Task: estimate the r2SCAN result for RuAl (CsCl-type), defect-free bulk (strained in tension perpendicular to (111) at 0 K, lateral lattice vectors frozen, shear not allowed, minimal cell and hence no slip, tensile stress > 0).
Answer: normal stress (at 31.5% strain) 33.3 GPa, normal stress (at 33% strain) 33.3 GPa, normal stress (at 36% strain) 33.1 GPa and normal stress (at 39% strain) 32.9 GPa

Task: estimate the PBEsol result for the Σ3 [1$\bar{1}$0]-axis symmetric tilt grain boundary with (111) boundary plane in fcc Ag (laterally clamped tension normal to the boundary at 0 K, bicrystal with 12 sites, least width 2.9 Å, boundary spacing 14 Å, 450 eV energy cutoff, clean bicrystal length as gauge length, tension counted positive).
Answer: normal stress (at 0% strain) -0.6 GPa, normal stress (at 3% strain) 4.2 GPa, normal stress (at 6% strain) 8.1 GPa, normal stress (at 9% strain) 11.0 GPa, normal stress (at 12% strain) 13.3 GPa and normal stress (at 15% strain) 14.8 GPa

Q: What does PBEsol give for the Σ7 (321)[-111] symmetric tilt grain boundary in bcc Mo (pulled along its normal at 0 K with the lateral lattice held, 30-site bicrystal 2.7 Å across at its narrowest with boundaries 13 Å apart, 450 eV cutoff, strain counted from the clean bicrystal's length, tension positive) (remark: not fully relaxed)?
A: The normal stress (at 18% strain) is 15.4 GPa.

Task: estimate the RPBE result for pristine fcc Cu (strained in tension perpendicular to (553) at 0 K, lateral lattice vectors frozen, shear not allowed, minimal cell and hence no slip, tensile stress > 0).
Answer: normal stress (at 18% strain) 17.5 GPa, normal stress (at 21% strain) 17.9 GPa, normal stress (at 24% strain) 18.0 GPa, normal stress (at 24.75% strain) 17.9 GPa, normal stress (at 25.5% strain) 17.9 GPa and normal stress (at 27% strain) 17.7 GPa

Q: What does r2SCAN give for TaN (WC-type), defect-free bulk (strained in tension perpendicular to (0001) at 0 K, lateral lattice vectors frozen, shear not allowed, minimal cell and hence no slip, tensile stress > 0)?
A: The normal stress (at 0% strain) is -0.1 GPa, the normal stress (at 3% strain) is 23.4 GPa, the normal stress (at 6% strain) is 43.1 GPa, the normal stress (at 9% strain) is 59.6 GPa, the normal stress (at 12% strain) is 73.5 GPa and the normal stress (at 15% strain) is 85.0 GPa.

Q: What does r2SCAN give for the (30-31)[1-210] symmetric tilt grain boundary in hcp Ru (pulled along its normal at 0 K with the lateral lattice held, 60-site bicrystal 2.7 Å across at its narrowest with boundaries 12 Å apart, 450 eV cutoff, strain counted from the clean bicrystal's length, tension positive) (remark: a lower structure of the boundary may exist; the cell's two boundaries interact)?
A: The normal stress (at 0% strain) is 0.1 GPa, the normal stress (at 3% strain) is 12.9 GPa, the normal stress (at 6% strain) is 21.0 GPa, the normal stress (at 9% strain) is 24.6 GPa, the normal stress (at 12% strain) is 28.3 GPa and the normal stress (at 13.5% strain) is 30.1 GPa.

Task: estimate the RPBE result for a perfect crystal of C11b MoSi2 (strained in tension perpendicular to (112) at 0 K, lateral lattice vectors frozen, shear not allowed, minimal cell and hence no slip, tensile stress > 0).
Answer: normal stress (at 15.75% strain) 32.6 GPa, normal stress (at 16.5% strain) 32.5 GPa, normal stress (at 18% strain) 31.8 GPa, normal stress (at 21% strain) 28.7 GPa and normal stress (at 24% strain) 25.7 GPa